Calculated properties

SnMg4Ge (space group No. 123) | LDA | volume 22.6 Å³ per atom
Co2TaSi2 (space group I4/mmm) | HSE | volume 12.3 Å³ per atom
Sn3Ge2Si3 (space group No. 156), pressurized to 1.5 GPa | PET-OMat-S (machine-learned potential) | volume 26.0 Å³ per atom
RuRh3 (space group P-6m2) | GGA-PBEsol | volume 13.5 Å³ per atom